Simulation summary

## V3Nb3Ge2Si in P-62m
SevenNet-0 (machine-learned potential) results
elastic stiffness coefficient c44: 51.11 GPa
ν_VRH: 0.389
polycrystalline P-wave velocity: 5.447 km/s
isotropic aggregate VS: 2.323 km/s
Debye temperature ΘD from the average sound velocity: 315.3 K

## ScPd2Cd in Fm-3m, cubic
DFT-LDA results
elastic stiffness coefficient c44: 71.12 GPa
ν_VRH: 0.424

## SrAgGa3 in I4mm, tetragonal
PET-OMat-S (machine-learned potential) results
elastic stiffness coefficient c44: 21.63 GPa
ν_VRH: 0.314
polycrystalline P-wave velocity: 3.548 km/s
isotropic aggregate VS: 1.847 km/s
Debye temperature ΘD from the average sound velocity: 218.7 K

## FeCu4Ni4 in I4/mmm, tetragonal
PET-OMat-S (machine-learned potential) results
elastic stiffness coefficient c44: 103.8 GPa
ν_VRH: 0.321
polycrystalline P-wave velocity: 5.470 km/s
isotropic aggregate VS: 2.807 km/s
Debye temperature ΘD from the average sound velocity: 417.1 K

## Co2CuAl in P4/mmm, tetragonal
PET-OMat-S (machine-learned potential) results
elastic stiffness coefficient c44: 115.7 GPa
ν_VRH: 0.317
polycrystalline P-wave velocity: 5.760 km/s
isotropic aggregate VS: 2.980 km/s
Debye temperature ΘD from the average sound velocity: 439.0 K

## La2Au6Al in P-3m1
PET-MAD-S 1.6 (machine-learned potential) results
elastic stiffness coefficient c44: 22.80 GPa
ν_VRH: 0.415
polycrystalline P-wave velocity: 3.015 km/s
isotropic aggregate VS: 1.151 km/s
Debye temperature ΘD from the average sound velocity: 139.6 K

## Ir5Ru7 in P3m1
SevenNet-0 (machine-learned potential) results
elastic stiffness coefficient c44: 54.13 GPa
ν_VRH: 0.418
polycrystalline P-wave velocity: 4.825 km/s
isotropic aggregate VS: 1.807 km/s
Debye temperature ΘD from the average sound velocity: 251.8 K

## Sc3Au2In in P4/mmm, tetragonal
PET-OMat-S (machine-learned potential) results
elastic stiffness coefficient c44: 48.24 GPa
ν_VRH: 0.326
polycrystalline P-wave velocity: 3.888 km/s
isotropic aggregate VS: 1.974 km/s
Debye temperature ΘD from the average sound velocity: 239.6 K

## Cu2GaTiS4 in I-4, tetragonal
MACE-MPA-0 (machine-learned potential) results
elastic stiffness coefficient c44: 29.16 GPa
ν_VRH: 0.358
polycrystalline P-wave velocity: 5.050 km/s
isotropic aggregate VS: 2.373 km/s
Debye temperature ΘD from the average sound velocity: 296.3 K

## Pd2AuSn in P4/mmm
PET-OMat-S (machine-learned potential) results
elastic stiffness coefficient c44: 46.67 GPa
ν_VRH: 0.398
polycrystalline P-wave velocity: 3.698 km/s
isotropic aggregate VS: 1.524 km/s
Debye temperature ΘD from the average sound velocity: 198.5 K

## SrCuBi in P4/nmm, tetragonal
DFT (PBEsol) results
elastic stiffness coefficient c44: 19.74 GPa
ν_VRH: 0.272
polycrystalline P-wave velocity: 3.143 km/s
isotropic aggregate VS: 1.758 km/s
Debye temperature ΘD from the average sound velocity: 195.8 K

## Li2Lu2Pd2PbSi in R3m, rhombohedral
PET-OMat-S (machine-learned potential) results
elastic stiffness coefficient c44: 29.38 GPa
ν_VRH: 0.314
polycrystalline P-wave velocity: 3.770 km/s
isotropic aggregate VS: 1.965 km/s
Debye temperature ΘD from the average sound velocity: 251.1 K

## BAl2N2As in P3m1
PET-OMAD-S (machine-learned potential) results
elastic stiffness coefficient c44: 77.07 GPa
ν_VRH: 0.244
polycrystalline P-wave velocity: 8.599 km/s
isotropic aggregate VS: 5.002 km/s
Debye temperature ΘD from the average sound velocity: 728.0 K

## V2PdAgS4 in P312
PET-MAD-S 1.6 (machine-learned potential) results
elastic stiffness coefficient c44: 17.26 GPa
ν_VRH: 0.321
polycrystalline P-wave velocity: 5.311 km/s
isotropic aggregate VS: 2.726 km/s
Debye temperature ΘD from the average sound velocity: 356.8 K

## YLuLa2O6 in P-3m1, trigonal
MACE-MPA-0 (machine-learned potential) results
elastic stiffness coefficient c44: 41.93 GPa
ν_VRH: 0.369
polycrystalline P-wave velocity: 4.979 km/s
isotropic aggregate VS: 2.266 km/s
Debye temperature ΘD from the average sound velocity: 295.2 K

## Y4PdAu2Zn in R-3m
MACE-MPA-0 (machine-learned potential) results
elastic stiffness coefficient c44: 30.89 GPa
ν_VRH: 0.314
polycrystalline P-wave velocity: 3.747 km/s
isotropic aggregate VS: 1.949 km/s
Debye temperature ΘD from the average sound velocity: 228.3 K